Calculated properties

Within harmonic transition-state theory on RPBE//rev-vdW-DF2, the reaction Al(CH3CH(CH3)O)(CH3)2* → Al(CH3CH(CH3)O)(CH3)* + CH3* on Al-terminated Al3Ti(110) (remark: no saddle, as the path falls straight to the products; a reactant or product has no intact minimum) is found to have a log10 of the backward rate constant in s⁻¹ (300 °C, per site at unit coverages) of 9.8. NiAl (Pm-3m) (in shear on (110) along [1-11], other stresses relaxed) was studied in r²SCAN, where its stiffness of the softest long-wavelength acoustic wave (at 28.9% shear strain) equals 11.3 GPa. the reaction CH3C(CH2)C(CH2)CH2* → CH2C(CH2)C(CH2)CH2* + H* on Al-terminated RuAl(100) was studied in r2SCAN+rVV10//rev-vdW-DF2 (remark: not checked against measurements), where its reaction energy (each species adsorbed separately) equals -0.08 eV. Within r²SCAN, interstitial O in amorphous In-Ga-Zn oxide (In:Ga:Zn = 1:1:4) (at a site where it rests at charge 0 as a peroxide ion, with O bonded to Zn at 1.94 Å, Zn at 1.94 Å, In at 2.54 Å, and O bonded to In at 2.12 Å, Zn at 2.21 Å) (remark: a learned potential made the glass; not checked against measurements, and a related check on crystals missed; a single hole may be bound too weakly; one site in one model; a lower form of another sort isn't counted) is found to have an effective correlation energy U of -0.69 eV. Within r2SCAN+rVV10, polar Pca2₁ Hf0.5Zr0.5O2 containing Zn on 3.12% of cation sites together with compensating O-site vacancies on 1.56% of O sites ((111) film, εxx = εyy = 0%, single SQS cell (Zr16Hf15ZnO63)) is found to have a volume per cation site of 33.57 Å³, a mean polar displacement of the anions from their fluorite sites of 0.271 Å and a mean in-plane stress (positive if tensile) of 0.5 GPa. An In atom (bonded to 5 O; 3.50 Å from the defect) at interstitial H (charge -1; as H on metal; nearest metals In at 1.7 Å, In at 2.2 Å, Zn at 2.3 Å, Zn at 3.4 Å and In at 3.5 Å) in amorphous indium gallium zinc oxide with an atomic ratio of In:Ga:Zn = 10:1:1 was studied in LAK on r2SCAN geometries (remark: such values missed their lab check, which had only other elements; a learned potential made the glass; usually not the lowest form at this charge; includes a lasting rearrangement of the glass), where its quadrupole coupling C_Q of ¹¹⁵In equals -151 MHz. Within rev-vdW-DF2, the W_4 cluster on the clean wurtzite ZnO(10-10) surface (most stable structure located, not reacted with the substrate) (remark: the same calculation in r2SCAN+rVV10 missed its lab check; rests on an intact structure that is metastable against reacting with the surface) is found to have a binding energy per atom against isolated adatoms (positive if bound) of 2.90 eV, an energy to detach one atom as an isolated adatom of 4.01 eV, an energy per atom relative to the bulk metal of 2.86 eV, a binding energy per atom against free atoms (positive if bound) of 5.87 eV and an energy to split into adsorbed clusters of 2 and 2 atoms of 3.30 eV. Within transition-state theory on rev-vdW-DF2//r2SCAN+rVV10, the reaction MoO2Cl2 → MoO2Cl* + Cl* at a full inhibitor layer of pivalic acid (bound by tBuCOOH → C5H9O* + O* + ½ H2; 2.6 per nm²) on bare Mo(110) (1.54 nm² cell, gas at 10 Pa) (remark: not checked against measurements; from a constrained structure, not a true saddle; the top may be a constrained point on the way into the layer; with estimated vibrations) is found to have a log10 of the rate constant of the reaction from the adsorbed state in s⁻¹ (400 °C) of 8.3.